DFT results

Cu2Al3 (space group P-3m1, no. 164), Cl_i center, having pushed one Cu off its site
functional: r2SCAN
distance of the Cl defect from the nearest ideal Cu lattice position: 1.12 Å